Within r2SCAN, a H interstitial (Hᵢ) in IrO₂ (iridium(IV) oxide) in P4₂/mnm, no. 136 (most stable site, H next to 1 O) is found to have a closest H-O contact of 0.99 Å and a distance from H to the nearest ideal O lattice site of 1.27 Å.